PBEsol run on diffusion of the pair of substitutional Mn and a vacancy on Al sites along the Σ5 (210)[001] symmetric tilt grain boundary in L12 Al3Sc (remark: not checked against measurements) finished: segregation energy relative to the same defect in bulk Al3Sc (negative = favourable) = -1.59 eV